First-principles data

HSE06 at r2SCAN's lattice run on ordered Hf₀.₅Zr₀.₅O₂ (#7), complex of an yttrium atom occupying a zirconium lattice site and a carbon atom occupying an oxygen lattice site, polar ortho. phase, Hf and Zr (001) planes stacked alternately, O site of coordination number 4, net charge +2, C1 defect symmetry finished: mean separation of the defect's carbon atom from 2 neighbouring oxygen atoms = 1.381 angstrom
DFT-r2SCAN run on α-Al₂O₃ (#167), complex of a gallium atom occupying an aluminum lattice site and a carbon atom occupying an oxygen lattice site, C1 geometry, q = +3 finished: mean separation of the defect's carbon atom from 2 neighbouring oxygen atoms = 1.423 angstrom, total magnetic moment (spin contribution) = 1 μB